Calculated properties

compound  symmetry  system  functional  remark  result
alpha-quartz GeO2  P3121  Hf on Ge's site next to interstitial H, charge +1, atom: O with 1 H at 1.02 Å, 1 Ge at 1.83 Å and 1 Hf at 2.08 Å, 1.0 Å from the defect  r2SCAN ΔSCF  such values missed their lab check  O 1s core-level binding energy shift from the defect-free crystal 2.36 eV; initial-state contribution to the O 1s core-level shift relative to the perfect crystal 1.99 eV; final-state term of the O 1s CLS (referenced to the defect-free bulk) 0.37 eV
pristine Mo(110)  -  band of the C-C stretch of CH bonded to two C and Mo (mixed with the bend of CH bonded to two C and two Mo; C-C stretch of CH bonded to two C and two Mo; the 2nd highest in wavenumber of 3 such; one mode per cell) at the reacting site after the step C5H5* → C5H4* + H* (earlier: Cp is adsorbed alone), 1.1 nm² cell  r2SCAN+rVV10  not checked against measurements; the product may have lower forms  absolute IR intensity A per cell (E-field perpendicular to the surface) 0.0 km/mol
clean rhenium (0001) surface  -  ordered monolayer of the carboxylic acid C5H10O2 (R-COOH → RCOO* + ½ H2, R = butyl), 3.81 molecules per nm², 1 per cell  rev-vdW-DF2  not checked against measurements  average reaction energy per adsorbate (uncoated surface and gas as reference, negative = favourable) -1.73 eV; reaction energy per unit area relative to the uncoated surface and gas-phase molecules (negative = favorable) -6.6 eV/nm²; Φ_bare 5.29 eV
gallium zinc oxide (amorphous, 5 Ga per 1 Zn)  -  O atom (neighbours Ga at 1.87 Å (which has 4 O), Ga at 1.88 Å (4 O), Zn at 1.93 Å (4 O); 2.53 Å from the defect) at an O vacancy (charge 0; the missing O was bonded to 2 Ga and 1 Zn; nearest metals Ga at 1.6 Å, Ga at 1.6 Å, Zn at 2.3 Å, Ga at 2.9 Å and Ga at 3.2 Å)  r2SCAN with half a core hole  such values missed their lab check; a learned potential made the glass  change in oxygen K-edge X-ray absorption onset energy from that of the same atom without the defect 0.04 eV; O K-edge XAS spectral centroid relative to that of the same atom in the absence of the defect -0.15 eV
surface reaction SiH₂I₂* → SiHI₂* + H* over CoSi(100) (Co/Si termination) at an iPr-dad coverage of 0.6 per nm²  -  1.56 nm² cell, iPr-dad: 1,4-diisopropyl-1,4-diazabutadiene  optB88-vdW//rev-vdW-DF2  the same calculation in rev-vdW-DF2 missed its lab check on clean surfaces' barriers; an adsorbed state may be short-lived  Ea of the reverse step, with the products adsorbed apart as the reference 0.62 eV
GaAs (110) surface, bare before adsorption, with 8.9 × 10¹⁴ O atoms/cm² adsorbed  -  reaction O(g) → O(surface), 1.35 nm² cell  RPBE//r2SCAN+rVV10  r2SCAN+rVV10 missed its lab check on metals; a rebuilt layer, which a real surface needn't reach  average reaction energy from zero to this coverage -5.00 eV
an extra Co atom in amorphous La2Hf2O7  -  charge 0, mean over cells  r2SCAN  a learned potential made the glass  Bader charge of Co in the initial state of the migration 0.22 e; net magnetic moment (spin) before the hop 1 Bohr magnetons; closest-atom distance from Co at the starting site for migration 1.79 angstrom; E_strain(IS) of the amorphous host, migration 0.58 eV
amorphous 2:1:3 indium-gallium-zinc oxide  -  Zn atom (neighbours O at 1.98, 1.99 and 2.00 Å; H at 1.61 Å; nearest metal Zn at 2.71 Å; 1.61 Å from the defect) at interstitial H (charge -1; as H on metal; nearest metals Zn at 1.6 Å, In at 1.9 Å, In at 3.1 Å, In at 3.3 Å and Zn at 3.5 Å)  r2SCAN  not checked against measurements; a learned potential made the glass; usually not the lowest form at this charge; without the cell's charged background, about 0.2 eV higher per unit of positive charge; with the core hole its sign may differ  initial-state Zn 1s core-level shift (CLS) from the mean Zn binding energy in the defect-free film 0.45 eV; initial-state Zn 1s core-level shift (CLS) from the same atom's binding energy in the pristine structure 0.40 eV
hydroxylated α-Al₂O₃(0001), with 15.3 bridging OH per nm²  -  reaction O-GaEt2* + H2O → O-GaEt(OH)* + C2H6 (co-reactant's ligand exchange; following O-H* + GaEt3 → O-GaEt2* + C2H6; the grafted Ga is bonded to one O and one OH of the surface), 1.37 nm² cell  RPBE//r2SCAN+rVV10  not checked against measurements; includes a rearrangement of the surface  adsorption energy prior to reaction (negative values indicate binding) -0.20 eV
V_O+H defect, one H occupying the O vacancy, in amorphous In₂O₃ (cells of 150 atoms)  -  Fermi level at the conduction band minimum, against ½O2 and ½H2  HSE06 (relaxed in HSE06)  a learned potential made the glass; not checked against measurements  site-to-site standard deviation of the formation energy in charge state +1 0.28 eV
wurtzite-type GaN with magnesium substituted on 16.7% and zirconium on 16.7% of the cation sites  -  (0001) film at -2% biaxial strain, one quasi-random Ga32Mg8Zr8N48 cell, lowest unconstrained path found for polarization reversal in 48 formula units  LDA  not checked against measurements  ferroelectric switching barrier 90.7 meV per formula unit
amorphous 3:2:1 indium-gallium-zinc oxide  -  O atom (bonded to 2 In and 1 Ga; 2.79 Å from the defect) at an O vacancy holding one H (charge +1; as H on metal; the missing O was bonded to 1 In and 2 Ga; nearest metals Ga at 1.7 Å, Ga at 2.1 Å, In at 2.5 Å, Ga at 3.0 Å and Zn at 3.6 Å)  r2SCAN  such values missed their lab check; a learned potential made the glass  NQCC C_Q for ¹⁷O 5.62 MHz; asymmetry parameter of the nuclear quadrupole interaction 0.34
H in place of one Si atom 4.5 Å below the Mo/Si-terminated tetragonal MoSi2(110) surface  -  H sits at the side of the vacancy, whose formation is included  r2SCAN+rVV10 on rescaled rev-vdW-DF2 geometries  the same calculation in rev-vdW-DF2 missed its lab check on pure metals  H-for-Si substitution energy vs. ½ H₂(g) and bulk Si 2.37 eV
gas-phase dissociation MnCp(CO)(NCMe)⁺ → MnCp(CO)⁺ + MeCN  -  NCMe: acetonitrile  ωB97M-V//ωB97X-D3(BJ)  not checked against measurements; a ground state's spin is unsure  dissociation energy at 0 K 1.54 eV
wurtzite-type GaN with calcium substituted on 16.7% and silicon on 16.7% of the cation sites  -  (0001) film at -2% biaxial strain, one quasi-random Ga32Ca8Si8N48 cell, lowest unconstrained path found for polarization reversal in 48 formula units  r2SCAN+rVV10  not checked against measurements  ferroelectric switching barrier 85.8 meV per formula unit
gallium zinc oxide (amorphous, 1 Ga per 5 Zn)  -  O atom (neighbours Ga at 1.87 Å (which has 4 O), Zn at 1.99 Å (4 O), Zn at 2.05 Å (5 O), Zn at 2.06 Å (4 O)), defect-free, quenched sample 5, 1 eV broadening, energy scale calibrated to ZnO's measured peak  r2SCAN with a full core hole  such values missed their lab check; a learned potential made the glass  onset energy of the oxygen K-edge NEXAFS spectrum at the 0.25 Mb level 532.46 eV; centroid energy of the O K-edge absorption spectrum between 528 and 548 eV 538.63 eV; 1st peak energy in O K-XANES (of 3 peaks) 534.4 eV; O K-edge XAS peak position (peak 2 of 3) 536.1 eV; position of the 3rd of 3 oxygen K-edge X-ray absorption peaks 543.8 eV
bare (101) surface of anatase TiO₂  -  ordered monolayer of the carboxylic acid C12H22O2 (R-COOH → RCOO* + H*, R = undec-10-enyl, H* on a surface anion), 3.45 molecules per nm², 2 per cell  rev-vdW-DF2  this kind of calculation missed its lab check; such changes were mostly too negative  vacuum level shift ΔE_vac on coating, excluding band bending -0.99 eV
bare monoclinic ZrO2(-111)  -  intact adsorbed NH3, coverage 0.75 per nm²  r2SCAN on r2SCAN+rVV10 geometries  -  change in the vacuum energy level from the adsorbate-free to the adsorbate-covered surface -0.57 eV
Mn_Ni substitution at the CSL Σ5 (210)[001] symmetric tilt boundary in CaF2-structured NiSi₂  -  substituting for Ni 3.0 Å from the boundary plane, one solute atom per 1.30 nm²  r2SCAN  not checked against measurements  impurity segregation energy with respect to a substitutional lattice site in bulk NiSi₂ (negative if bound) 0.35 eV
bare MgO (100) substrate  -  surface Mg atom (bonded to 4 O, and to F of the adsorbate; 0.1 Å below the adsorbate-free surface's top heavy atom; one of 2 alike) beside the adsorbed product of the step WF6 → WF5* + F*, coverage 0.71 per nm²  r2SCAN+rVV10  the product may have lower forms  minimum Mg–O bond length 2.00 angstrom; maximum Mg–O bond length 2.07 angstrom; r(Mg_surf–F_ads) 2.15 angstrom
bare Pd(111) surface  -  adsorbed product of the step Ti(NMe2)4 → Ti(NMe2)3* + NMe2*, coverage 0.95 per nm²  r2SCAN on r2SCAN+rVV10 geometries  the product may have lower forms  work function after adsorption 3.34 eV
trigonal NTa₂  P-31m, trigonal  interstitial carbon (Cᵢ) diffusion, at rest C takes a site of N and pushes that atom out  r2SCAN  not checked against measurements; the lowest interstitial has a host atom off its site, which may take a high barrier to reach; in the undisturbed crystal it would dissolve less, bind to vacancies more strongly and perhaps move faster; reaching this path from the most stable site may cost more  migration energy Em within the (001) plane excluding ZPE 3.20 eV; migration energy Em within the (001) plane including zero-point energy 3.16 eV
bare Ni(111)  -  ordered monolayer of the phosphonic acid C2H7O3P (R-PO(OH)2 → RPO3H* + ½ H2, R = ethyl), 3.85 molecules per nm², 1 per cell  BEEF-vdW on rev-vdW-DF2 geometries  this kind of calculation missed its lab check; such changes were mostly too negative  Φ_coated − Φ_uncoated -0.98 eV
the reaction Co(Me-amd)2* → Co(Me-amd)* + Me-amd* on Si-terminated CoSi2(111) precovered with 6.1 Co per nm²  -  1.49 nm² cell, Me-amd: N,N'-dimethylacetamidinate  rev-vdW-DF2  the barrier may be too high, as the path starts above the reactants' lowest state; DFT didn't follow the whole path  stretched Co-N bond length in the TS geometry (bond breaking) 1.97 angstrom; ν‡ (magnitude of the imaginary frequency, fixed slab) 275 cm^-1; Bader charge on the adsorbate in the transition state (net) -0.66 e; change in forward activation energy on including zero-point energy -0.09 eV
amorphous 1:1:4 indium-gallium-zinc oxide  -  O atom (bonded to 1 In, 1 Ga and 2 Zn at 1.90 to 2.25 Å), defect-free, quenched sample 6  r2SCAN  such values missed their lab check; a learned potential made the glass  NQCC C_Q for ¹⁷O 3.01 MHz; asymmetry parameter of the nuclear quadrupole interaction 0.73
ordered Hf₀.₅Zr₀.₅O₂  Pc, monoclinic  tantalum on the hafnium site, polar orthorhombic phase, Hf and Zr in alternate (001) planes, charge -1, spin 1, about C1 symmetry, nucleus: Hf with 7 O at 2.05 to 2.27 Å, 3.53 Å from the atom with the most spin  r2SCAN on HSE06 geometries  hardly checked against measurements for such a metal; the isotropic part lacks core polarization  ¹⁷⁷Hf isotropic hyperfine parameter a_iso 5.10 MHz; dipolar ¹⁷⁷Hf hyperfine coupling constant T (A∥ = a_iso + 2T) 0.22 MHz
the reaction Ni(tmeda)(C2H5)Cl* → Ni(tmeda)(C2H4)Cl* + H* on Al-terminated NiAl(100)  -  tmeda: tetramethylethylenediamine  optB88-vdW//rev-vdW-DF2  this method puts whole depositions too far uphill; a bond is so stretched that an adsorbate may be little more than its pieces; a pose with a barely broken bond is lower  reaction energy E_rxn, non-interacting separate adsorbates -1.11 eV
m-HfO₂  -  carbon on the oxygen site, on the 4e site with 3 Hf + 1 O neighbours at a mean 2.19 Å  DD-RSH-CAM  this charge state isn't settled  dNN(C–O) at q = +6 1.25 angstrom; C off-site displacement, q = +6 2.43 angstrom
wurtzite AlN  -  boron–vacancy complex (B_Al–V_N), net spin 1 μB at charge +2 and 0 μB at charge +1  HISS  such values missed their lab check  structural relaxation energy of the q = +2 state from the atomic positions of the q = +1 state 1.22 eV; SHR in charge state +2, from the geometry of charge state +1 31; ħω_eff, charge state q = +2, along the +2/+1 configuration coordinate 34 meV; structural relaxation energy of the q = +1 state from the atomic positions of the q = +2 state 1.29 eV; SHR in charge state +1, from the geometry of charge state +2 27; ħω_eff, charge state q = +1, along the +2/+1 configuration coordinate 43 meV
cubic NW  Pm-3m, cubic  rhodium on the tungsten site  r2SCAN  not checked against measurements  solution energy of Rh relative to bulk Rh and bulk W 2.02 eV
sphalerite-structure GaN:(Be,Ge) with 4.17 at.% Be and 4.17 at.% Ge relative to all cations  -  stress-free, one quasi-random Ga44Be2Ge2N48 cell  r2SCAN+rVV10  not checked against measurements  energy referenced to the wurtzite polymorph 18.8 meV per formula unit
gaseous Ga(C5Me5)Me2  -  name: dimethyl(pentamethylcyclopentadienyl)gallium  binary-encounter-Bethe (BEB) theory on G0W0 levels//ωB97X-D3(BJ)  not checked against measurements  total electron ionization cross section at 8 eV 0.220 Å²; total electron ionization cross section at 10 eV 1.26 Å²; total electron ionization cross section at 12 eV 2.66 Å²; total electron ionization cross section at 15 eV 6.43 Å²; total electron ionization cross section at 20 eV 14.9 Å²; total electron ionization cross section at 30 eV 26.7 Å²